DFT results

- monoclinic HfO$_{2}$, Cu interstitial complexed with a Mg dopant on a Hf site (Cu$_{\mathrm{i}}$–Mg$_{\mathrm{Hf}}$), charge 0, spin 1/2, about C1 symmetry, nucleus: Cu with 4 O at 1.90 to 1.95 Å, 1 Mg at 2.46 Å and 1 Hf at 2.65 Å, part of the defect and with the most spin: DD-PBE0 on HSE06 geometries (remark: not checked against measurements) quadrupole coupling eQVzz/h of ⁶³Cu 37.3 MHz
- rutile GeO$_{2}$ in P4$_{2}$/mnm, Cu dopant on a Ge site (CuGe), charge -2, spin 1/2, about C2h symmetry, nucleus: Cu with 6 O at 1.95 to 2.05 Å, part of the defect and with the most spin: PBEsol on HSE06 geometries (remark: not checked against measurements; the sign means little, as η is near 1) quadrupole coupling eQVzz/h of ⁶³Cu -80.4 MHz